{"compound": "BCl3 adsorbate on a GaN(10-10) slab whose top Ga each carry one F and whose top N each carry one H", "system": "molecularly adsorbed at 1.01 per nm²", "method": "rev-vdW-DF2//r2SCAN+rVV10", "remark": "not checked against measurements; at best metastable, as a reacted form is lower in r2SCAN+rVV10", "ΔE_ads (negative means binding) [eV]": -0.41}
{"compound": "Si2H6 on Si-terminated NbSi2(10-12) with 6.5 Br atoms per nm² preadsorbed", "system": "1.53 nm² of surface per periodic cell", "method": "rev-vdW-DF2", "remark": "this method missed its lab check on clean surfaces; the surface itself rearranges; an adsorbed state may be short-lived", "binding energy to the surface (negative if bound) [eV]": -0.33}